Calculated properties

Formula	Space group	Method	Remark	Magnetic moment [μ_B/atom]
ordered Cd<sub>0.75</sub>Zn<sub>0.25</sub>	P6<sub>3</sub>/mmc, #194	DFT-r2SCAN	-	0.0
gallium antimonate	P-42<sub>1</sub>m, #113	r2SCAN+rVV10	-	0.0
Li<sub>2</sub>CaO<sub>2</sub>	P-3m1, #164	BEEF-vdW	-	0.0
AgPb<sub>7</sub>I<sub>16</sub>	C2/m, #12	rev-vdW-DF2	the magnetic order is undecided	0.0
Ca<sub>26</sub>CrS<sub>27</sub>	I4/mmm, #139	DFT-r2SCAN	the magnetic order is undecided	0.1
Mn2Ni3Sb2	P-4m2	DFT-r2SCAN	-	1.2
ordered SrBr<sub>1.6</sub>Cl<sub>0.4</sub>	P4/n, #85	r2SCAN+rVV10	-	0.0
sodium lanthanum sulfide	Cmmm, #65	DFT-r2SCAN	-	0.0
Ca<sub>2</sub>Pd<sub>2</sub>Ag	Immm, #71	DFT-r2SCAN	-	0.0
BaNiAs	P6<sub>3</sub>/mmc, #194	DFT-PBE	-	0.0
spinel CdSc<sub>2</sub>Se<sub>4</sub>	-	HSE06+D3	-	0.0
L12 ScPd<sub>3</sub>	Pm-3m, #221	DFT-r2SCAN	-	0.0
AcInSi	P-6m2	DFT-r2SCAN	-	0.0
lutetium oxychloride	P4/nmm, #129	DFT-r2SCAN	-	0.0
titanium(IV) nitride	C2/c, #15	DFT-r2SCAN	-	0.0
Cs<sub>3</sub>Rb<sub>4</sub>GdO<sub>5</sub>	P1, #1	DFT-r2SCAN	the magnetic order is undecided	0.5
copper(I) fluoride	P3<sub>1</sub>21, #152	DFT-r2SCAN	-	0.0
TlHf<sub>2</sub>AsTe<sub>2</sub>	P-3m1, #164	BEEF-vdW	-	0.0
LiSrPtSb	F-43m, #216	DFT-r2SCAN	-	0.0
ZrIrZn	Pnma, #62	DFT-PBEsol	-	0.0
lead metavanadate	C2/m, #12	r2SCAN+U	-	0.0
RhCu<sub>6</sub>Au	Fm-3m, #225	DFT-r2SCAN	-	0.0
AlOCl	Pmmn	optB86b-vdW	-	0.0
BaScCu<sub>8</sub>	R3m, #160	DFT-r2SCAN	-	0.0